{"formula": "C₁₄H₂₀N₆NiS₄", "sg": "P1̄, No. 2", "xc": "r2SCAN+rVV10", "elastic tensor component C24 [GPa]": 1.6, "elastic tensor component C25 [GPa]": -0.1, "elastic tensor component C26 [GPa]": 3.2, "elastic tensor component C34 [GPa]": 5.6, "elastic tensor component C35 [GPa]": -0.3, "elastic tensor component C36 [GPa]": 2.1}